Simulation summary

Q: What does rev-vdW-DF2 give for the reaction Ru(tmm)(CO)3(g) + 11/2 O2(g) → Ru(s) + 4 CO2(g) + 3 CO(g) + 3 H2O(g) (tmm: trimethylenemethane) (remark: this method missed its lab check, putting depositions too far uphill)?
A: The electronic reaction energy ΔE$_{r}$ is -20.76 eV, the ΔG$_{rxn}$ (200 °C, each gas at 1 bar) is -23.05 eV, the ΔG$_{rxn}$ (300 °C, each gas at 1 bar) is -23.53 eV and the ΔG$_{rxn}$ (400 °C, each gas at 1 bar) is -24.00 eV.

Task: estimate the optB88-vdW//rev-vdW-DF2 result for the reaction MoO2(acac)2(g) + 9 H2(g) → Mo(s) + 5 C2H4(g) + 6 H2O(g) (acac: acetylacetonate) (remark: this method missed its lab check, putting depositions too far uphill).
Answer: electronic reaction energy ΔE$_{r}$ 1.95 eV, ΔG$_{rxn}$ (200 °C, each gas at 1 bar) 1.21 eV, ΔG$_{rxn}$ (300 °C, each gas at 1 bar) 0.81 eV and ΔG$_{rxn}$ (400 °C, each gas at 1 bar) 0.46 eV